Calculated properties

Pt2Cu5Ni [I4/mmm] (+2% biaxial strain in the (100) plane) was studied in r2SCAN+SOC, where its strain energy equals 9.253 meV/atom and its average in-plane stress (tensile positive) equals 5.986 GPa. Cd3 Ge1 N1 [Pm-3m] (in the Mg3GeN lattice) was studied in HSE06, where its theoretical band gap equals 0.00 eV. ordered Cs2PtSTe0.5Se0.5 [Cm] was studied in GW (G₀W₀@r2SCAN), where its theoretical band gap equals 2.37 eV. Within r2SCAN, Cs2CdSeS [Ima2] is found to have an atomic volume of 37.2 Å3/atom. Al1 P1 [P42/mnm] (in the AlAs lattice) was studied in HSE06, where its frequency of the lowest Γ-point optical mode (negative values denote imaginary frequencies) equals 83.87 1/cm. In2 N4 Sc1 Y1 [R3m] was studied in PET-OMat-S (machine-learned potential), where its frequency of the lowest Γ-point optical mode (negative values denote imaginary frequencies) equals 83.40 1/cm. Within r2SCAN, Bi2 Sc1 Ti2 Zr1 [I4mm] is found to have an E_f of -0.43 eV/atom. Li2GaAlSe2S2 [C2] was studied in MACE-MPA-0 (machine-learned potential), where its atomic volume equals 21.7 Å3/atom. Na2YBiTe4 [P2/m] (+1% biaxial strain in the (100) plane) was studied in evGW@r2SCAN, where its theoretical smallest direct gap equals 2.382 eV. Within r2SCAN, Ni2In-type SrF2 is found to have a total energy relative to the CaF₂-type structure of 139.0 meV/atom. Within LDA+U, Al3 Gd1 Sn1 [I4mm] is found to have a theoretical band gap of 0.00 eV. Al4 N1 P1 Sb2 [Amm2] was studied in HSE06, where its E_f equals -0.28 eV/atom. As1 Ga3 Sb2 [P3m1] was studied in PBEsol, where its mean density of states in a window of roughly ±0.2 eV centred on E_F equals 0.040 states/eV per atom, its arithmetic mean of the Voigt and Reuss shear moduli equals 32.95 GPa, its E_Hill equals 82.69 GPa, its elastic tensor component C11 equals 104.2 GPa, its elastic tensor component C12 equals 34.53 GPa and its elastic tensor component C13 equals 28.46 GPa. Cs1 Nb1 Rb2 Se3 Te1 [Cm] ([010] axis strained uniaxially by +2%) was studied in LDA, where its atomic volume equals 35.5 Å3/atom. Within r2SCAN, Co2 Ni2 Pt1 [C2/m] is found to have a mean density of states in a window of roughly ±0.2 eV centred on E_F of 0.911 states/eV per atom, a degree of spin polarisation around E_F of -70.26 % and a largest atomic spin magnetic moment of 2.065 μB. In5 Ni6 Sn1 [R32] (+0.75% shear, axes [0001] and [1-100]) was studied in HSE06, where its theoretical band gap equals 0.00 eV.